formula & space group & functional & V/N [Å^3/atom] \\
\hline
tetragonal ordered Sn$_{0.5}$Ge$_{0.5}$C$_7$ & #115 & r2SCAN & 8 \\